First-principles data

Calculations on Tl2ReTc3O16 in P-1 with r²SCAN+rVV10 yield a rigidity modulus of 8 GPa and an E-modulus of 21 GPa.
With DFT-r2SCAN, we obtain for LiBa7Ir8F48 in P1 a rigidity modulus of 22 GPa and an E-modulus of 55 GPa.
With r²SCAN+rVV10, we obtain for Sr7Sn10As12 in C2/m a particle elongation (Gibbs–Wulff construction) of 1.02, a Wulff shape flatness of 1.52, a percentage of total facet area from the dominant form in the equilibrium morphology of 34 %, a Wulff-shape surface energy Σγ_hkl A_hkl/ΣA_hkl of 0.48 J/m2, an E_form (5 nm NP) of -0.633 eV/atom and an equilibrium crystal shape (ECS) sphericity Ψ of 0.84.
Calculations on the (0001) surface of Ti2TaAu2B4 in P-3m1 with DFT-r2SCAN yield a r2SCAN energy change on adsorption of H2O without dissociation of -0.27 eV.
Calculations on Zr2Ti3N6 in C2/m with DFT-PBEsol yield a ρ of 5.63 g cm⁻³, a decomposition energy ΔEd (compound minus competing phases) of 53 meV per atom and a density of states at the Fermi energy of 0.21 per eV per atom.
Calculations on LiSm2CuO2Se2 in P-4m2 with DFT-r2SCAN (remark: 4f moments left out) yield a magnetic moment per atom of 0.00 μ_B/atom.
With DFT-HSE06, we obtain for Cu2BeSiTe4 in I-4 a calculated smallest direct band-gap energy Eg,dir of 1.71 eV.
With DFT-HSE06, we obtain for CuTaO3 in R-3c a formation energy of -2.13 eV/atom.
Calculations on GeNCl in R3m with r²SCAN+rVV10 yield a rigidity modulus of 33 GPa and an E-modulus of 84 GPa.
Calculations on Y8Ir3Pd21 in Fm-3m with DFT-r2SCAN yield a mean atomic volume of 17.1 A^3/atom.
Calculations on CrOF in P-3 with r²SCAN+U+rVV10 yield a mean atomic volume of 10.7 A^3/atom.
Calculations on Tm6ZnSb2 in P-62m with DFT-r2SCAN yield a formation energy of -0.70 eV/atom.